- orthorhombic V5Mn (Cmmm): r2SCAN elastic stiffness constant C44 30.2 GPa, elastic stiffness constant C55 33.5 GPa
- rhombohedral CsMo6Se7 (R-3): r2SCAN elastic stiffness constant C15 -3.7 GPa
- orthorhombic Ca2GeN (Cmcm): r2SCAN elastic stiffness constant C44 10.5 GPa, elastic stiffness constant C66 21.4 GPa
- tetragonal ordered BaIn2Ga0.5Al1.5 (P-4m2): r2SCAN elastic stiffness constant C44 20.1 GPa